When one impact of a neutral 4 eV Xe atom on clean (111) surface of platinum (45° off-normal incidence, aimed along a line 1.53 Å from one top-layer Pt atom and 1.54 Å from another, substrate temperature 0 K, depths relative to the highest substrate atom, negative above it) is calculated with r2SCAN molecular dynamics (remark: one trajectory, not a mean), the kinetic energy of the slab (at 466.3 fs) is 0.44 eV.

We ran r2SCAN molecular dynamics on one impact of a neutral 50 eV Ar atom on clean Si(100) surface with the p(2×2) buckled-dimer reconstruction (incident at 75° from the normal, on a line that passes 1.56 Å from Si at the top and 1.55 Å from Si 0.7 Å below the top, slab at 0 K, depths below the host's highest atom, negative above it) (remark: one trajectory, not a mean) and found that its kinetic energy of the slab (at 0.8 fs) is 0.00 eV, its kinetic energy of the slab (at 5 fs) is 0.00 eV, its kinetic energy of the slab (at 9.2 fs) is 0.00 eV, its kinetic energy of the slab (at 13.4 fs) is 0.00 eV, its kinetic energy of the slab (at 17.6 fs) is 0.00 eV and its kinetic energy of the slab (at 21.7 fs) is 0.00 eV.

When one impact of a neutral 25 eV He atom on clean (100) surface of tungsten (projectile launched perpendicular to the surface, aimed to miss top-layer tungsten by 1.19 Å and tungsten 1.5 Å deep by 1.11 Å, 0 K substrate, depths taken from the highest host atom, negative above it) is calculated with r2SCAN molecular dynamics (remark: one trajectory, not a mean), the kinetic energy of the slab (at 82.1 fs) is 0.53 eV.

When one impact of a neutral 5 eV Ar atom on graphite(0001) slab (45° off-normal incidence, aimed along a line 1.47 Å from one top-layer C atom and 0.92 Å from another, substrate temperature 0 K, depths relative to the highest substrate atom, negative above it) is calculated with r2SCAN molecular dynamics (remark: the total energy wasn't well conserved; one trajectory, not a mean), the kinetic energy of the slab (at 80.6 fs) is 0.94 eV, the kinetic energy of the slab (at 98.8 fs) is 1.03 eV, the kinetic energy of the slab (at 117 fs) is 0.96 eV, the kinetic energy of the slab (at 135.2 fs) is 0.65 eV, the kinetic energy of the slab (at 153.3 fs) is 1.17 eV and the kinetic energy of the slab (at 194.9 fs) is 1.59 eV.

We ran r2SCAN molecular dynamics on one impact of a neutral 35 eV Ar atom on fluorinated (-111) surface of monoclinic HfO2 with 18.3 fluorine atoms per square nanometer (incident along the normal, aimed at a point 0.1 Å from the middle of the widest gap between the top atoms, on a line that passes 1.73 Å from F 1.0 Å above the top and 1.85 Å from F 0.3 Å above the top, slab at 0 K, depths below the host's highest atom, negative above it) (remark: one trajectory, not a mean) and found that its kinetic energy of the slab (at 118.2 fs) is 9.73 eV and its kinetic energy of the slab (at 202.2 fs) is 9.85 eV.